Calculated properties

| Compound | System | Theory | Remark | Result |
|---|---|---|---|---|
| thermal ALD of Mo on Mo(111) from MoOCl4, then Al(CH3)3 | doses: 10 Pa for 2 s then 100 Pa for 10 s, with 5 s purges | a mean-field microkinetic model on optB88-vdW//rev-vdW-DF2 (worse than guessing on published processes) | this model missed its lab check; a real surface may go on oxidising; saturation is unsure, as dense layers rebuild the surface; no growth of Mo, with solid C favoured; that may be false, as this functional puts deposition too far uphill; not yet steady | net Mo GPC at 200 °C 0.15 atoms/nm² |
| thermal ALD of Mo5Si3 on Si-terminated Mo5Si3(110) using Mo(N(CH3)2)4 followed by SiH3CH3 | doses: 10 Pa for 2 s then 100 Pa for 10 s, with 5 s purges | a mean-field microkinetic model on optB88-vdW//rev-vdW-DF2 (worse than guessing on published processes) | this model missed its lab check; growth from the precursor alone may be false; the model has no sink for the precursor's carbon, so any that stays limits growth; saturation is unsure, as dense layers rebuild the surface; no growth of Mo5Si3, with solid C favoured; that may be false, as this functional puts deposition too far uphill | net Mo GPC at 100 °C 0.00 atoms/nm²; net Si GPC at 100 °C 0.00 atoms/nm² |